WC gives rock-salt NaCl (+2.4% isotropic strain within the (110) plane) a calculated band-gap energy of 4.86 eV. Experiment gives unstrained NaCl (rock-salt, Fm-3m) a band gap of 8.5 eV (approximate).
r²SCAN predicts that trigonal Ga5AlSb5As (space group P3m1) has a calculated band-gap energy of 0.28 eV.
mBEEF gives trigonal ZrTi2Se6 (space group P-3m1) (uniaxial ε_[1-100] = -3.6%, ε_⊥ = 0) a calculated band-gap energy of 0.00 eV.
LDA predicts that monoclinic SrTiNb2O8 (space group C2/m) has a calculated band-gap energy of 2.84 eV.
HSE06 gives tetragonal CuInCl4 (space group I-4) (remark: doubtful: it relaxed to a cell whose proportions differ from the given one's by over 8%) a calculated band-gap energy of 3.10 eV.
PBEsol gives MgSi (space group P21/m) a calculated band-gap energy of 0.00 eV.
PBE0-1/3+SOC gives trigonal CsScS2O8 (space group P-3m1) (lattice parameters set to RbScS2O8 values) a calculated band-gap energy of 7.96 eV.
LDA predicts that Ga3BN2P2 (space group P-4m2) has a calculated band-gap energy of 0.30 eV.
HSE06 gives tetragonal Ti3RuZn2 (space group P4/mmm) a calculated band-gap energy of 0.00 eV.
DSH predicts that monoclinic Ge3S5Se (space group Cm) (under biaxial strain of +3% in the (001) plane, other dimensions fixed) has a calculated band-gap energy of 1.38 eV.
HSEsol gives tetragonal HfCuGeSi (space group P4/nmm) a calculated band-gap energy of 0.00 eV.
M06-SX predicts that rhombohedral CdZn2S2Se (space group R3m) has a calculated band-gap energy of 1.84 eV.